{"formula": "Sc2Rh4TlAl intermetallic", "sg": "P4/mmm", "xc": "r²SCAN", "formation energy [eV per atom]": -0.91}
{"formula": "Al4ZrGeS10", "sg": "Amm2", "xc": "LAK", "remark": "doubtful: it includes the strain energy of another functional's geometry", "formation energy [eV per atom]": -0.99}
{"formula": "LuInCl2Br4", "sg": "C2", "xc": "r2SCAN+D3(BJ)", "formation energy [eV per atom]": -1.83}
{"formula": "Sr6As3P", "sg": "Cm", "xc": "HSE", "remark": "doubtful: it includes the strain energy of another functional's geometry", "formation energy [eV per atom]": -1.21}
{"formula": "lithium copper chloride Li4CuCl5", "sg": "R3m", "xc": "vdW-DF-C09", "remark": "doubtful: it includes the strain energy of another functional's geometry", "formation energy [eV per atom]": -1.70}
{"formula": "cesium potassium hafnium selenide Cs2K2HfSe4", "sg": "C222", "xc": "r²SCAN", "formation energy [eV per atom]": -1.46}
{"formula": "V2FeCu5 intermetallic", "sg": "P-4m2", "xc": "GGA-PBEsol", "formation energy [eV per atom]": 0.15}
{"formula": "magnesium lanthanum tin oxide MgLa2SnO6", "sg": "R-3", "xc": "SCAN", "formation energy [eV per atom]": -3.16}
{"formula": "magnesium cerium palladium phosphide MgCePd2P2", "sg": "P-3m1", "xc": "r2SCAN+rVV10", "formation energy [eV per atom]": -1.04}
{"formula": "iridium ruthenium nickel silicide IrRuNiSi3", "sg": "Pm", "xc": "HSE", "formation energy [eV per atom]": -0.61}
{"formula": "ZrSiSe4", "sg": "I41/a", "xc": "SevenNet-l3i5 (machine-learned potential)", "formation energy [eV per atom]": -0.68}
{"formula": "cesium thallium copper bromide CsTlCu2Br4", "sg": "I222", "xc": "LDA", "remark": "doubtful: it includes the strain energy of another functional's geometry", "formation energy [eV per atom]": -0.92}
{"formula": "Y2S2Te", "sg": "Immm", "xc": "r²SCAN", "formation energy [eV per atom]": -2.20}
{"formula": "RhGa2 intermetallic", "sg": "P4/mmm", "xc": "SCAN", "remark": "doubtful: it includes the strain energy of another functional's geometry", "formation energy [eV per atom]": -0.52}
{"formula": "Nb3Pt2", "sg": "I4/mmm", "xc": "PET-MAD-S 1.6 (machine-learned potential)", "formation energy [eV per atom]": -0.47}
{"formula": "Hf3ZrSb2As2", "sg": "P-3m1", "case": "P-3m1 ordering, 5% unlike pairs", "xc": "GGA-PBEsol", "formation energy [eV per atom]": -0.90}
{"formula": "Mn2Co3Pt2Ni", "sg": "I-4m2", "xc": "r²SCAN", "remark": "doubtful", "formation energy [eV per atom]": -0.24}
{"formula": "Sn2Cd3Hg3Se2Te6", "sg": "P1", "xc": "MACE-MPA-0 (machine-learned potential)", "formation energy [eV per atom]": -0.28}
{"formula": "rubidium vanadium oxide RbV4O9", "sg": "Ama2", "xc": "PBE+U", "formation energy [eV per atom]": -2.44}
{"formula": "Sr2Pd2Ag intermetallic", "sg": "Immm", "xc": "HSE", "formation energy [eV per atom]": -0.62}
{"formula": "C26H16Te2", "sg": "P2/c", "xc": "vdW-DF-cx", "remark": "doubtful: it includes the strain energy of another functional's geometry", "formation energy [eV per atom]": 0.23}
{"formula": "InSb4S7", "sg": "P-3m1", "xc": "optPBE-vdW", "formation energy [eV per atom]": -0.37}
{"formula": "TiCu3Al2 intermetallic", "sg": "P63/mmc", "xc": "HSE", "formation energy [eV per atom]": -0.24}
{"formula": "coesite (silicon(IV) oxide)", "sg": "C2/c", "experiment": "formation enthalpy -906 kJ/mol (coesite)", "xc": "r²SCAN", "formation energy [eV per atom]": -3.04}
{"formula": "Nb2Pt intermetallic", "sg": "P4/nmm", "xc": "GGA-PBEsol", "formation energy [eV per atom]": -0.39}
{"formula": "WSO6", "case": "sheet", "xc": "GGA-PBEsol", "formation energy [eV per atom]": -1.35}
{"formula": "Ti3Rh6Fe2Ir intermetallic", "sg": "C2/m", "xc": "HSE", "remark": "doubtful: the cell isn't fully relaxed", "formation energy [eV per atom]": -0.76}
{"formula": "iridium germanide Ir3Ge4", "sg": "R-3m", "xc": "vdW-DF-cx", "remark": "doubtful: it includes the strain energy of another functional's geometry", "formation energy [eV per atom]": -0.12}
{"formula": "chromium iron silicide CrFe2Si3", "sg": "Cmmm", "xc": "PET-OMat-S (machine-learned potential)", "formation energy [eV per atom]": -0.22}
{"formula": "Ni2Pd4Au3In3 intermetallic", "sg": "P3m1", "xc": "PET-OMat-S (machine-learned potential)", "formation energy [eV per atom]": -0.23}
{"formula": "gold aluminum titanium oxide AuAlTi2O6", "sg": "P4/mmm", "xc": "HSE", "formation energy [eV per atom]": -1.89}
{"formula": "niobium tantalum carbide Nb4TaC5", "sg": "I4/m", "xc": "LDA", "remark": "doubtful: it includes the strain energy of another functional's geometry", "formation energy [eV per atom]": -0.67}